With HISS, we obtain for the Be_Si defect in 3C-carborundum [#216] (total spin moment of 2 μB in the 0 charge state and 1 μB in the -1 charge state) (remark: the spin is unsure; such values missed their lab check) a vertical emission energy if radiative (electron capture at charge 0) of 1.31 eV, a vertical photoionization energy (electron release from charge -1) of 2.61 eV, a vertical emission energy if radiative (hole capture at charge -1) of 0.14 eV and a vertical photoionization energy (hole release from charge 0) of 1.44 eV. With DD-r²SCAN, we obtain for the C_i defect in monoclinic zirconium(IV) oxide (spin state with total moment 0 μB for defect charge +4 and 1 μB for defect charge +3, metastable form of the defect at charge +3) (remark: one charge is never the lowest (negative U); the host also self-traps holes; such values missed their lab check) a vertical emission energy if radiative (hole capture at charge +3) of 1.25 eV and a vertical photoionization energy (hole release from charge +4) of 5.05 eV.